C20H20N2O8 (P-1) | r²SCAN+rVV10 shifted to the HSE06 gap | direct optical absorption onset E_onset at 1 μm⁻¹: 4.83 eV | theoretical blueshift of the absorption onset from the bandgap: 0.27 eV | direct optical absorption onset E_onset at 10 μm⁻¹: 5.17 eV | direct optical absorption coefficient α at λ = 589 nm: 0.00 per μm | η_max of an ideal 0.5 μm thick solar cell (direct transitions only): 0.0 %
ClSSi (P-1) | r²SCAN+rVV10 shifted to the HSE06 gap | direct optical absorption onset E_onset at 1 μm⁻¹: 4.35 eV | theoretical blueshift of the absorption onset from the bandgap: 0.96 eV | direct optical absorption onset E_onset at 10 μm⁻¹: 5.21 eV | direct optical absorption coefficient α at λ = 589 nm: 0.00 per μm | η_max of an ideal 0.5 μm thick solar cell (direct transitions only): 0.0 %
F12Fr2Ga3Li (R-3m) | r²SCAN shifted to the HSE06 gap | direct optical absorption onset E_onset at 1 μm⁻¹: 8.04 eV | theoretical blueshift of the absorption onset from the bandgap: 0.15 eV | direct optical absorption onset E_onset at 10 μm⁻¹: 8.92 eV | direct optical absorption coefficient α at λ = 589 nm: 0.00 per μm | η_max of an ideal 0.5 μm thick solar cell (direct transitions only): 0.0 %
HK5O5Si (C2/m) | r²SCAN shifted to the HSE06 gap | direct optical absorption onset E_onset at 1 μm⁻¹: 5.67 eV | theoretical blueshift of the absorption onset from the bandgap: 0.91 eV | direct optical absorption onset E_onset at 10 μm⁻¹: 6.21 eV | direct optical absorption coefficient α at λ = 589 nm: 0.00 per μm | η_max of an ideal 0.5 μm thick solar cell (direct transitions only): 0.0 %
C11H12N2O2 (P-1) | r²SCAN+rVV10 shifted to the HSE06 gap | direct optical absorption onset E_onset at 1 μm⁻¹: 3.97 eV | theoretical blueshift of the absorption onset from the bandgap: 0.00 eV | direct optical absorption onset E_onset at 10 μm⁻¹: 3.99 eV | direct optical absorption coefficient α at λ = 589 nm: 0.00 per μm | η_max of an ideal 0.5 μm thick solar cell (direct transitions only): 0.0 %
koechlinite (Bi2MoO6) | r²SCAN shifted to the HSE06 gap | direct optical absorption onset E_onset at 1 μm⁻¹: 3.54 eV | theoretical blueshift of the absorption onset from the bandgap: 0.34 eV | direct optical absorption onset E_onset at 10 μm⁻¹: 4.08 eV | direct optical absorption coefficient α at λ = 589 nm: 0.00 per μm | η_max of an ideal 0.5 μm thick solar cell (direct transitions only): 1.4 %
Na2PmYS4 (P2/m) | r²SCAN shifted to the HSE06 gap (remark: 4f levels left out) | direct optical absorption onset E_onset at 1 μm⁻¹: 3.80 eV | theoretical blueshift of the absorption onset from the bandgap: 0.65 eV | direct optical absorption onset E_onset at 10 μm⁻¹: 3.92 eV | direct optical absorption coefficient α at λ = 589 nm: 0.00 per μm | η_max of an ideal 0.5 μm thick solar cell (direct transitions only): 0.6 %
RbNa2BN2 (I4/mmm) | r²SCAN shifted to the HSE06 gap | direct optical absorption onset E_onset at 1 μm⁻¹: 4.56 eV | theoretical blueshift of the absorption onset from the bandgap: 1.37 eV | direct optical absorption onset E_onset at 10 μm⁻¹: 5.54 eV | direct optical absorption coefficient α at λ = 589 nm: 0.00 per μm | η_max of an ideal 0.5 μm thick solar cell (direct transitions only): 0.0 %
MgPdCm2O6 (P2_1/c) | r²SCAN shifted to the HSE06 gap | direct optical absorption onset E_onset at 1 μm⁻¹: 3.29 eV | theoretical blueshift of the absorption onset from the bandgap: 0.10 eV | direct optical absorption onset E_onset at 10 μm⁻¹: 3.48 eV | direct optical absorption coefficient α at λ = 589 nm: 0.00 per μm | η_max of an ideal 0.5 μm thick solar cell (direct transitions only): 2.3 %
potassium hexafluororuthenate(V) (R-3m) | r²SCAN shifted to the HSE06 gap | direct optical absorption onset E_onset at 1 μm⁻¹: 3.91 eV | theoretical blueshift of the absorption onset from the bandgap: 0.00 eV | direct optical absorption onset E_onset at 10 μm⁻¹: 3.93 eV | direct optical absorption coefficient α at λ = 589 nm: 0.00 per μm | η_max of an ideal 0.5 μm thick solar cell (direct transitions only): 0.1 %
olivine lithium magnesium phosphate | r²SCAN shifted to the HSE06 gap | direct optical absorption onset E_onset at 1 μm⁻¹: 8.51 eV | theoretical blueshift of the absorption onset from the bandgap: 0.91 eV | direct optical absorption onset E_onset at 10 μm⁻¹: 9.18 eV | direct optical absorption coefficient α at λ = 589 nm: 0.00 per μm | η_max of an ideal 0.5 μm thick solar cell (direct transitions only): 0.0 %
C18H14Cl2CoN2 (P2/c) | r²SCAN+rVV10 shifted to the HSE06 gap | direct optical absorption onset E_onset at 1 μm⁻¹: 3.61 eV | theoretical blueshift of the absorption onset from the bandgap: 0.03 eV | direct optical absorption onset E_onset at 10 μm⁻¹: 3.63 eV | direct optical absorption coefficient α at λ = 589 nm: 0.00 per μm | η_max of an ideal 0.5 μm thick solar cell (direct transitions only): 0.5 %
C14H14O2S2 (P-1) | r²SCAN+rVV10 shifted to the HSE06 gap | direct optical absorption onset E_onset at 1 μm⁻¹: 3.79 eV | theoretical blueshift of the absorption onset from the bandgap: 0.06 eV | direct optical absorption onset E_onset at 10 μm⁻¹: 3.82 eV | direct optical absorption coefficient α at λ = 589 nm: 0.00 per μm | η_max of an ideal 0.5 μm thick solar cell (direct transitions only): 0.3 %
silicon disulfide (P2_1/c) | r²SCAN+rVV10 shifted to the HSE06 gap | direct optical absorption onset E_onset at 1 μm⁻¹: 4.46 eV | theoretical blueshift of the absorption onset from the bandgap: 0.38 eV | direct optical absorption onset E_onset at 10 μm⁻¹: 4.81 eV | direct optical absorption coefficient α at λ = 589 nm: 0.00 per μm | η_max of an ideal 0.5 μm thick solar cell (direct transitions only): 0.0 %
UO2Br (Cmcm) | r²SCAN+rVV10 shifted to the HSE06 gap | direct optical absorption onset E_onset at 1 μm⁻¹: 3.22 eV | theoretical blueshift of the absorption onset from the bandgap: 0.25 eV | direct optical absorption onset E_onset at 10 μm⁻¹: 4.09 eV | direct optical absorption coefficient α at λ = 589 nm: 0.00 per μm | η_max of an ideal 0.5 μm thick solar cell (direct transitions only): 3.2 %
lithium perrhenate (P-1) | r²SCAN shifted to the HSE06 gap | direct optical absorption onset E_onset at 1 μm⁻¹: 5.76 eV | theoretical blueshift of the absorption onset from the bandgap: 0.02 eV | direct optical absorption onset E_onset at 10 μm⁻¹: 5.84 eV | direct optical absorption coefficient α at λ = 589 nm: 0.00 per μm | η_max of an ideal 0.5 μm thick solar cell (direct transitions only): 0.0 %
BO9Tb3W (P6_3) | r²SCAN shifted to the HSE06 gap (remark: 4f levels left out) | direct optical absorption onset E_onset at 1 μm⁻¹: 5.10 eV | theoretical blueshift of the absorption onset from the bandgap: 0.22 eV | direct optical absorption onset E_onset at 10 μm⁻¹: 5.44 eV | direct optical absorption coefficient α at λ = 589 nm: 0.00 per μm | η_max of an ideal 0.5 μm thick solar cell (direct transitions only): 0.0 %
AcAs2O8Y (I-4) | r²SCAN shifted to the HSE06 gap | direct optical absorption onset E_onset at 1 μm⁻¹: 5.98 eV | theoretical blueshift of the absorption onset from the bandgap: 0.11 eV | direct optical absorption onset E_onset at 10 μm⁻¹: 6.60 eV | direct optical absorption coefficient α at λ = 589 nm: 0.00 per μm | η_max of an ideal 0.5 μm thick solar cell (direct transitions only): 0.0 %
AtHNa2 (P4/nmm) | r²SCAN shifted to the HSE06 gap | direct optical absorption onset E_onset at 1 μm⁻¹: 4.00 eV | theoretical blueshift of the absorption onset from the bandgap: 0.03 eV | direct optical absorption onset E_onset at 10 μm⁻¹: 4.57 eV | direct optical absorption coefficient α at λ = 589 nm: 0.00 per μm | η_max of an ideal 0.5 μm thick solar cell (direct transitions only): 0.0 %
C5H13N3O3 (P-1) | r²SCAN+rVV10 shifted to the HSE06 gap | direct optical absorption onset E_onset at 1 μm⁻¹: 6.28 eV | theoretical blueshift of the absorption onset from the bandgap: 0.59 eV | direct optical absorption onset E_onset at 10 μm⁻¹: 6.36 eV | direct optical absorption coefficient α at λ = 589 nm: 0.00 per μm | η_max of an ideal 0.5 μm thick solar cell (direct transitions only): 0.0 %
Br6K2SnTl2 (C2/m) | r²SCAN+rVV10 shifted to the HSE06 gap | direct optical absorption onset E_onset at 1 μm⁻¹: 3.25 eV | theoretical blueshift of the absorption onset from the bandgap: 0.10 eV | direct optical absorption onset E_onset at 10 μm⁻¹: 3.54 eV | direct optical absorption coefficient α at λ = 589 nm: 0.00 per μm | η_max of an ideal 0.5 μm thick solar cell (direct transitions only): 2.4 %
F6InKNi (P-31c) | r²SCAN+U shifted to the HSE06 gap | direct optical absorption onset E_onset at 1 μm⁻¹: 6.40 eV | theoretical blueshift of the absorption onset from the bandgap: 0.72 eV | direct optical absorption onset E_onset at 10 μm⁻¹: 7.83 eV | direct optical absorption coefficient α at λ = 589 nm: 0.00 per μm | η_max of an ideal 0.5 μm thick solar cell (direct transitions only): 0.0 %
C18H16FNO2 (P2_1) | r²SCAN+rVV10 shifted to the HSE06 gap | direct optical absorption onset E_onset at 1 μm⁻¹: 3.86 eV | theoretical blueshift of the absorption onset from the bandgap: 0.01 eV | direct optical absorption onset E_onset at 10 μm⁻¹: 3.86 eV | direct optical absorption coefficient α at λ = 589 nm: 0.00 per μm | η_max of an ideal 0.5 μm thick solar cell (direct transitions only): 0.1 %
Be2F8TlV (R-3) | r²SCAN+U shifted to the HSE06 gap | direct optical absorption onset E_onset at 1 μm⁻¹: 6.09 eV | theoretical blueshift of the absorption onset from the bandgap: 2.29 eV | direct optical absorption onset E_onset at 10 μm⁻¹: 7.28 eV | direct optical absorption coefficient α at λ = 589 nm: 0.00 per μm | η_max of an ideal 0.5 μm thick solar cell (direct transitions only): 0.0 %